Calculated properties

Compound  Case  Method  Remark  Result
clean (-111) face of ZrO<sub>2</sub> in the monoclinic phase  C atom (bonded to 2 H, C and Zn, and to Zr of the surface) of intact adsorbed ZnEt2, coverage 0.75 per nm²  r²SCAN ΔSCF on r²SCAN+rVV10 geometries  its lab check passed, but had no case like this  C 1s core-level binding energy (CLBE, from the surface's pre-adsorption vacuum level, aligned to one measured peak) 288.52 eV
bare, distorted (100) surface of cubic TaN  C atom (bonded to 3 C) of intact adsorbed Pt(MeCp)Me3, coverage 0.65 per nm²  r²SCAN ΔSCF on r²SCAN+rVV10 geometries  its lab check passed, but had no case like this; the thin slab distorts; the surface is metastable, as it has a lower form; partly dissociated, with a bond stretched by over 18%; the slab is probably too thin, so it may be 0.4 eV off  C 1s BE (vs. E<sub>F</sub>, one-point calibration to experiment) 284.65 eV
β-Si<sub>3</sub>N<sub>4</sub> (0001) facet functionalized with NH<sub>2</sub> at 6.0/nm² and NH at 6.0/nm²  C atom (in a molecule with no bond to the surface; bonded to N and 3 C; one of 2 alike) of intact adsorbed SiH2(NHtBu)2, coverage 0.67 per nm²  PBEsol ΔSCF on r²SCAN+rVV10 geometries  its lab check passed, but had no case like this  C 1s core-level binding energy (CLBE, from the surface's pre-adsorption vacuum level, aligned to one measured peak) 290.39 eV
amorphous SiO2 with 4.1 OH per nm²  C atom (bonded to 3 H and C; one of 4 alike) of intact adsorbed Hf(OEt)4, coverage 0.34 per nm²  PBEsol ΔSCF on r²SCAN+rVV10 geometries  its lab check passed, but had no case like this; one small patch, and a learned potential made the glass; the surface is metastable, as it has a lower form; at best metastable, as a reacted form is lower  C 1s core-level binding energy (CLBE, from the surface's pre-adsorption vacuum level, aligned to one measured peak) 289.99 eV
amorphous Al2O3 with 7.2 OH per nm²  C atom (in C12H33N4Zr; bonded to 2 H, N and C; one of 4 alike) of reacted Zr(NEtMe)4 (turned into C12H33N4Zr (with H from the slab, on O)), coverage 0.45 per nm²  r²SCAN ΔSCF on r²SCAN+rVV10 geometries  its lab check passed, but had no case like this; one small patch, and a learned potential made the glass; the surface is metastable, as it has a lower form; other products may be lower  C 1s core-level binding energy (CLBE, from the surface's pre-adsorption vacuum level, aligned to one measured peak) 290.81 eV
bare monoclinic HfO2(-111)  C atom (bonded to 3 H and C; one of 4 alike) of intact adsorbed Si(OEt)4, coverage 0.76 per nm²  HSE06 ΔSCF on r²SCAN+rVV10 geometries  its lab check passed, but had no case like this  C 1s core-level binding energy (CLBE, from the surface's pre-adsorption vacuum level, aligned to one measured peak) 290.47 eV
hydroxylated wurtzite ZnO(0001) (5.6 bridging OH/nm²)  C atom (bonded to O and 2 C) of intact adsorbed hexafluoroacetylacetone (enol), coverage 0.92 per nm²  HSE06 ΔSCF on r²SCAN+rVV10 geometries  its lab check passed, but had no case like this; the slab has an unscreened polarization field; the slab's own field lowers the top's lines by roughly 0.2 eV against the substrate's; a bond of the surface opens  C 1s core-level binding energy (CLBE, from the surface's pre-adsorption vacuum level, aligned to one measured peak) 289.89 eV
hydroxylated (0001) slab of hexagonal La<sub>2</sub>O<sub>3</sub> (OH coverage: 10.0 nm⁻²)  C atom (in C2H5Zn; bonded to 2 H, C and Zn) of the adsorbed product of the step O-H* + ZnEt2 → O-ZnEt* + C2H6, coverage 0.83 per nm²  PBEsol ΔSCF on r²SCAN+rVV10 geometries  its lab check passed, but had no case like this; one of several forms of this termination; the surface is metastable, as it has a lower form; the product may have lower forms; a little less sure, as it converged slowly  C 1s core-level binding energy (CLBE, from the surface's pre-adsorption vacuum level, aligned to one measured peak) 287.56 eV
bare Ti(0001)  C atom (in CO; bonded to O, and to 3 Ti of the surface) of the adsorbed product of the step CoCp(CO)2 → Co(C5H5)(CO)* + CO*, coverage 0.84 per nm²  RPBE ΔSCF on r²SCAN+rVV10 geometries  its lab check passed, but had no case like this; the product may have lower forms  C 1s BE (vs. E<sub>F</sub>, one-point calibration to experiment) 283.64 eV
bare W(110) slab  C atom (bonded to H and 2 C, and to W of the surface; one of 2 alike) of intact adsorbed benzotriazole, coverage 0.88 per nm²  RPBE ΔSCF on r²SCAN+rVV10 geometries  its lab check passed, but had no case like this  C 1s BE (vs. E<sub>F</sub>, one-point calibration to experiment) 284.06 eV
CH<sub>3</sub>/Si(111) (1 ML, atop)  surface C atom (bonded to 3 H, and to F of the adsorbate; 2.6 Å above the adsorbate-free surface's top heavy atom) beside reacted F2 (split into CH3F (with CH3 from the slab, with no bond to the surface) and F (on Si)), coverage 0.87 per nm²  r²SCAN ΔSCF on r²SCAN+rVV10 geometries  other products may be lower  C 1s core-level binding energy (CLBE, from the surface's pre-adsorption vacuum level, aligned to one measured peak) 291.91 eV
NH<sub>2</sub>-, OH- and NH-terminated amorphous Si<sub>2</sub>N<sub>2</sub>O (1.7, 3.4 and 3.4 per nm², respectively)  C atom (bonded to 3 H and Al; one of 2 alike) of intact adsorbed AlMe2Cl, coverage 0.85 per nm²  PBEsol ΔSCF on r²SCAN+rVV10 geometries  its lab check passed, but had no case like this; one small patch, and a learned potential made the glass; the surface is metastable, as it has a lower form  C 1s core-level binding energy (CLBE, from the surface's pre-adsorption vacuum level, aligned to one measured peak) 288.01 eV
bare Ru(0001) slab  C atom (bonded to 3 H and N) of intact adsorbed HNEtMe, coverage 0.99 per nm²  r²SCAN ΔSCF on r²SCAN+rVV10 geometries  its lab check passed, but had no case like this  C 1s BE (vs. E<sub>F</sub>, one-point calibration to experiment) 285.61 eV
bare Ir(111) slab  C atom (in C11H10Co2O5; bonded to O and Co, and to Ir of the surface; one of 2 alike) of the adsorbed product of the step CCTBA → CO* + C11H10Co2O5* (CCTBA dissociates at its Co-C bond), coverage 0.98 per nm²  RPBE ΔSCF on r²SCAN+rVV10 geometries  its lab check passed, but had no case like this; the product may have lower forms  C 1s BE (vs. E<sub>F</sub>, one-point calibration to experiment) 285.51 eV
clean GaN(10-10)  C atom (in C4H13N2Si; bonded to 3 H and N; C-N 1.45 Å; one of 2 alike) of reacted SiH(NMe2)3 (split into C4H13N2Si (on Ga and N) and C2H6N (on Ga)), coverage 1.01 per nm²  r²SCAN ΔSCF on r²SCAN+rVV10 geometries  its lab check passed, but had no case like this; other products may be lower  C 1s core-level binding energy (CLBE, from the surface's pre-adsorption vacuum level, aligned to one measured peak) 290.71 eV
bare Cu(111) slab  C atom (bonded to H, O and 2 C) of intact adsorbed AlMe2(OiPr), coverage 0.67 per nm²  RPBE ΔSCF on r²SCAN+rVV10 geometries  its lab check passed, but had no case like this  C 1s BE (vs. E<sub>F</sub>, one-point calibration to experiment) 286.12 eV
bare diamond(100), with symmetric dimers (2×1)  surface C atom (bonded to 3 C, and to O of the adsorbate; 0.1 Å above the adsorbate-free surface's top heavy atom) beside reacted MeOH (split into CH3O (on C) and H (on C)), coverage 0.99 per nm²  PBEsol ΔSCF on r²SCAN+rVV10 geometries  other products may be lower  C 1s core-level binding energy (CLBE, from the surface's pre-adsorption vacuum level, aligned to one measured peak) 292.05 eV; ΔBE(C 1s) vs. the substrate peak 0.98 eV
adsorbate-free Y<sub>2</sub>O<sub>3</sub>(111) in the bixbyite structure  C atom (in CHO2; bonded to H and 2 O) of reacted HCOOH (split into CHO2 (on Y) and H (on O)), coverage 0.52 per nm²  r²SCAN ΔSCF on r²SCAN+rVV10 geometries  its lab check passed, but had no case like this; other products may be lower; less sure, as electrons probably drifted into a level that the hole pulls down  C 1s core-level binding energy (CLBE, from the surface's pre-adsorption vacuum level, aligned to one measured peak) 293.56 eV
am-InGaZnO<sub>4</sub> with a surface OH concentration of 6.9 per nm²  C atom (in C12H29N3Ta; bonded to 2 H, N and C; one of 4 alike) of the adsorbed product of the step O-H* + Ta(NtBu)(NEt2)3 → O-Ta(NtBu)(NEt2)2* + HNEt2, coverage 0.86 per nm²  r²SCAN ΔSCF on r²SCAN+rVV10 geometries  its lab check passed, but had no case like this; one small patch, and a learned potential made the glass; the surface is metastable, as it has a lower form; the product may have lower forms  C 1s core-level binding energy (CLBE, from the surface's pre-adsorption vacuum level, aligned to one measured peak) 290.25 eV
clean AlN(10-10)  C atom (in C2H8NSi; bonded to 3 H and N; one of 2 alike) of reacted SiH3(NMe2) (split into C2H8NSi (on Al and N) and H (on Al)), coverage 1.08 per nm²  HSE06 ΔSCF on r²SCAN+rVV10 geometries  its lab check passed, but had no case like this; other products may be lower  C 1s core-level binding energy (CLBE, from the surface's pre-adsorption vacuum level, aligned to one measured peak) 291.28 eV
Ge(100)-(2×1) with every dimer capped by one OH and one H, the OH groups aligned on one side of the row  C atom (in C2H5Zn; bonded to 2 H, C and Zn) of the adsorbed product of the step O-H* + ZnEt2 → O-ZnEt* + C2H6, coverage 0.78 per nm²  HSE06 ΔSCF on r²SCAN+rVV10 geometries  its lab check passed, but had no case like this; the product may have lower forms  C 1s core-level binding energy (CLBE, from the surface's pre-adsorption vacuum level, aligned to one measured peak) 288.41 eV
clean (010) surface of β-Ga<sub>2</sub>O<sub>3</sub>  C atom (in C4H10Ga; bonded to 3 H and C; 2.4 Å above the adsorbate-free surface's top heavy atom) of reacted GaEt3 (split into C4H10Ga (on O) and C2H5 (on Ga)), coverage 0.73 per nm²  r²SCAN ΔSCF on r²SCAN+rVV10 geometries  its lab check passed, but had no case like this; the surface is metastable, as it has a lower form; other products may be lower  C 1s core-level binding energy (CLBE, from the surface's pre-adsorption vacuum level, aligned to one measured peak) 290.10 eV
am-Ta<sub>2</sub>O<sub>5</sub> with a surface OH concentration of 4.7 per nm²  C atom (in C2H3O2; bonded to 2 O and C) of reacted acetic acid (split into C2H3O2 (on Ta) and H (on O)), coverage 0.79 per nm²  r²SCAN ΔSCF on r²SCAN+rVV10 geometries  its lab check passed, but had no case like this; one small patch, and a learned potential made the glass; the surface is metastable, as it has a lower form; other products may be lower  C 1s core-level binding energy (CLBE, from the surface's pre-adsorption vacuum level, aligned to one measured peak) 293.25 eV
bare Mo(110)  C atom (in C4H11NSi; bonded to 2 H and C, and to 3 Mo of the surface) of reacted SiH3(NEt2) (split into C4H11NSi (on Mo) and 2 × H (on Mo)), coverage 0.89 per nm²  PBEsol ΔSCF on r²SCAN+rVV10 geometries  its lab check passed, but had no case like this; other products may be lower  C 1s BE (vs. E<sub>F</sub>, one-point calibration to experiment) 284.64 eV